Computed values

r2SCAN gives LiBiCl4 (space group I41/a) a shear elastic modulus of 10 GPa and a tensile modulus of 28 GPa.